DFT results

A Zn atom (bonded to 4 O at 1.91 to 1.98 Å) in low-density a-InGaZnO₄ (ρ = 5.53 g/cm³) (quenched sample no. 6, free of defects) was studied in DFT (r2SCAN) (remark: such values missed their lab check; a learned potential made the glass; the sign means little, as η is near 1), where its ⁶⁷Zn quadrupole coupling constant (C_Q) equals 12.8 MHz and its EFG asymmetry parameter η equals 0.98.